Calculated properties

As-terminated In0.5Ga0.5As(001) capped with Al2O3, Al atom (bonded to 5 O at 1.84 to 2.12 Å and 1 As at 2.73 Å; bonded to the added O; 1.4 Å into the amorphous Al2O3 from the interface) at an As dangling bond (backed by one Al, one Ga and one In) with added OH (charge -1; spin moment 1 μB; 0.1 Å into the In0.5Ga0.5As from the interface) in a stack by PBEsol ΔSCF on HSE06 geometries (remark: atoms' shifts narrowly missed their lab check; one small model of the interface; the alloy is an ordered stand-in; the passivant doesn't stay bonded at the defect; the defect has rebonded away from its first site; the frozen core made Al's shifts 12% off in test molecules) => Al 2p initial-state shift with respect to the average binding energy in the interior of the amorphous Al2O3 without the defect 0.18 eV, Al 2p binding energy shift arising from final-state effects, relative to the average line inside the amorphous Al2O3 in the absence of the defect -0.91 eV